{"formula": "K3TmSc2O6", "sg": "C2/m", "xc": "r2SCAN", "splitting of the top two valence bands [eV]": 0.00}
{"formula": "Cs2HfCl4F2", "sg": "C2/m, #12", "xc": "r2SCAN+rVV10", "splitting of the top two valence bands [eV]": 0.04}
{"formula": "Tl3Tm2SbS6", "sg": "C2/m, #12", "xc": "r2SCAN+rVV10", "splitting of the top two valence bands [eV]": 0.54}
{"formula": "Cs2Hg6S7", "sg": "P42nm, #102", "xc": "r2SCAN+rVV10", "splitting of the top two valence bands [eV]": 0.00}
{"formula": "C12H8CaN2O6", "sg": "P21/c, #14", "xc": "r2SCAN+rVV10", "splitting of the top two valence bands [eV]": 0.00}
{"formula": "C8H8O4W", "sg": "Aea2, #41", "xc": "r2SCAN+rVV10", "splitting of the top two valence bands [eV]": 0.00}
{"formula": "SrLaAgS3", "sg": "C2/m, #12", "xc": "r2SCAN+rVV10", "splitting of the top two valence bands [eV]": 0.39}
{"formula": "C14H11ClF3N", "sg": "P-1, #2", "xc": "r2SCAN+rVV10", "splitting of the top two valence bands [eV]": 0.00}
{"formula": "Ra3Sc2O5F2", "sg": "I4/mmm, #139", "xc": "r2SCAN", "splitting of the top two valence bands [eV]": 0.00}
{"formula": "KAlTe2", "sg": "C2/c", "xc": "r2SCAN+rVV10", "splitting of the top two valence bands [eV]": 0.00}
{"formula": "C12H14N4O2", "sg": "P21/c, #14", "xc": "r2SCAN+rVV10", "splitting of the top two valence bands [eV]": 0.00}
{"formula": "Na2Pb3Cl8", "sg": "C2/m, #12", "xc": "r2SCAN+rVV10", "splitting of the top two valence bands [eV]": 0.06}
{"formula": "Ca3Sn2", "sg": "P43212", "xc": "r2SCAN", "splitting of the top two valence bands [eV]": 0.00}
{"formula": "LiBaLaTeO6", "sg": "F-43m", "xc": "r2SCAN", "splitting of the top two valence bands [eV]": 0.00}
{"formula": "Cs3PO4", "sg": "Pnma", "xc": "r2SCAN", "splitting of the top two valence bands [eV]": 0.00}
{"formula": "BaTiO3", "sg": "P63/mmc, #194", "xc": "r2SCAN", "splitting of the top two valence bands [eV]": 0.00}